Calculated properties

Calculations on NiAs-type scandium monotelluride (ε_[11-20] = -0.8%, uniaxial) with PBEsol+SOC (remark: doubtful) yield a mean magnitude of the group velocity on the Fermi surface of 2.894 10⁵ m/s.
With OFR2, we obtain for Ni3Ru [Pm-3m] (remark: doubtful) a mean magnitude of the group velocity on the Fermi surface of 2.461 10⁵ m/s.
Calculations on Pt2NbCd [P4/mmm] (using the MgNbPt2 cell parameters) with PBEsol (remark: doubtful) yield a mean magnitude of the group velocity on the Fermi surface of 6.044 10⁵ m/s.
Calculations on ordered Hf0.5Zr0.5N [P-6m2] (relaxed from P-6m2) with r²SCAN (remark: doubtful) yield a mean magnitude of the group velocity on the Fermi surface of 4.726 10⁵ m/s.
With r²SCAN, we obtain for TiFe2Ga [Fm-3m] (-0.75% biaxial strain in the (001) plane) (remark: doubtful) a mean magnitude of the group velocity on the Fermi surface of 2.707 10⁵ m/s, a spin polarization near EF of -38.03 %, a largest on-site spin moment of 2.507 μ_B, an E_strained − E_unstrained of -12.09 meV atom⁻¹ and a mean biaxial stress (tension positive) of 0.528 GPa.
Calculations on VPd3 [Pm-3m] (+3% uniaxial strain along [001]) with WC (remark: doubtful) yield a mean magnitude of the group velocity on the Fermi surface of 2.085 10⁵ m/s.
Calculations on ordered W0.5Mo0.5Ni [P4/mmm] with HSE06 (remark: doubtful) yield a mean magnitude of the group velocity on the Fermi surface of 5.885 10⁵ m/s.
With r²SCAN, we obtain for FeSc2Mg [P4/mmm] (ε_biax = +2% in the (001) plane) (remark: doubtful) a mean magnitude of the group velocity on the Fermi surface of 3.239 10⁵ m/s and an E_strained − E_unstrained of 7.094 meV atom⁻¹.
Calculations on AlB2-type MnB2 [P6/mmm] with r²SCAN (remark: not the ground state; doubtful) yield a mean magnitude of the group velocity on the Fermi surface of 3.347 10⁵ m/s, a spin polarization near EF of 52.47 %, a C12 of 213.4 GPa, a C13 of 36.95 GPa, a C33 of 170.8 GPa and a Poisson's ratio νH in the Hill approximation of 0.223.
With HSE06, we obtain for MoZr2Cd [P4/mmm] (remark: doubtful) a mean magnitude of the group velocity on the Fermi surface of 4.618 10⁵ m/s.
Calculations on RhMnHf2 [P4/mmm] with HSE12 (remark: doubtful) yield a mean magnitude of the group velocity on the Fermi surface of 7.529 10⁵ m/s.
With MS-B86bl, we obtain for InCuSb [I4mm] (remark: doubtful) a mean magnitude of the group velocity on the Fermi surface of 9.229 10⁵ m/s.
With TM, we obtain for lanthanum bismuthide [P4/mmm] (pressure: 4.5 GPa) (remark: doubtful) a mean magnitude of the group velocity on the Fermi surface of 3.757 10⁵ m/s.
Calculations on Ga2LaSb [P4/mmm] with r²SCAN (remark: doubtful) yield a mean magnitude of the group velocity on the Fermi surface of 6.515 10⁵ m/s.
Calculations on Au2Ba [P6/mmm] (using the BaGe2 cell parameters) with PBEsol+SOC (remark: doubtful) yield a mean magnitude of the group velocity on the Fermi surface of 4.992 10⁵ m/s.
Calculations on AuEu [Cmcm] with optPBE-vdW yield a mean magnitude of the group velocity on the Fermi surface of 1.800 10⁵ m/s, a spin polarization near EF of 68.63 % and a largest on-site spin moment of 6.595 μ_B.
With PBEsol, we obtain for B11 AgTi ([110] axis strained by +1.6%, remaining dimensions unchanged) (remark: doubtful) a mean magnitude of the group velocity on the Fermi surface of 3.772 10⁵ m/s.
With PBEsol, we obtain for Pt3Mo [Pm-3m] (ε_biax = -1.5% in the (001) plane) (remark: doubtful) a mean magnitude of the group velocity on the Fermi surface of 3.015 10⁵ m/s.
Calculations on titanium diselenide [R-3m] (ε_biax = +1.6% in the (0001) plane) with LDA yield a mean magnitude of the group velocity on the Fermi surface of 3.340 10⁵ m/s.
Calculations on Au2Nb [P6/mmm] (-4.5% (11-20) biaxial strain, out-of-plane dimension fixed) with LDA (remark: doubtful) yield a mean magnitude of the group velocity on the Fermi surface of 6.029 10⁵ m/s.
Calculations on platinum monogermanide [P6_3/mmc] with AM05 (remark: doubtful) yield a mean magnitude of the group velocity on the Fermi surface of 7.903 10⁵ m/s.
With r²SCAN, we obtain for hcp Hf [P63/mmc] (remark: doubtful) a mean magnitude of the group velocity on the Fermi surface of 4.286 10⁵ m/s.
With r²SCAN, we obtain for ScRhNiSn [I-4m2] (on the lattice of ScRhPtSn) a mean magnitude of the group velocity on the Fermi surface of 2.269 10⁵ m/s and a largest on-site spin moment of 0.002 μ_B.
With HSE12s+SOC, we obtain for Bi2SnGa [Fm-3m] (remark: doubtful) a mean magnitude of the group velocity on the Fermi surface of 9.351 10⁵ m/s.
Calculations on SnHf2 [I4/mmm] (ε_biax = -1.5% in the (001) plane) with r²SCAN yield a mean magnitude of the group velocity on the Fermi surface of 3.506 10⁵ m/s, an E_strained − E_unstrained of 6.612 meV atom⁻¹ and a mean biaxial stress (tension positive) of -3.324 GPa.
Calculations on L12 AuCu3 [Pm-3m] with WC (remark: doubtful) yield a mean magnitude of the group velocity on the Fermi surface of 8.231 10⁵ m/s.
With r²SCAN, we obtain for Bi2In [P6/mmm] (ε_[1-100] = -0.8%, uniaxial) (remark: doubtful) a mean magnitude of the group velocity on the Fermi surface of 10.66 10⁵ m/s.
With HSE12s, we obtain for SnNiAu2 [P4/mmm] (remark: doubtful) a mean magnitude of the group velocity on the Fermi surface of 8.067 10⁵ m/s.
With N12-SX, we obtain for BiSnAg [I4mm] (remark: doubtful) a mean magnitude of the group velocity on the Fermi surface of 11.17 10⁵ m/s.
Calculations on SnAuSb [F-43m] with AM05+SOC yield a mean magnitude of the group velocity on the Fermi surface of 6.475 10⁵ m/s.
With PBEsol, we obtain for Pd2Ba [P6/mmm] (remark: doubtful) a mean magnitude of the group velocity on the Fermi surface of 4.684 10⁵ m/s.
With PBEsol, we obtain for Ni2CoSn [F-43m] a mean magnitude of the group velocity on the Fermi surface of 1.895 10⁵ m/s and a spin polarization near EF of -53.25 %.